DFT results

Compound; Symmetry; System; Method; Result
Ba2ZrSnO6; P4/mmm; -; GGA-PBEsol; mean electron mass 0.31 electron masses
PdNi3; Fm-3m; at 6 GPa; GGA-PBE; "density of states within about 0.2 eV of the Fermi level 1.497 states/eV per atom; mean Fermi velocity 2.515 10⁵ m/s; spin polarisation near the Fermi level -61.42 %; largest spin moment on one atom 0.637 μB"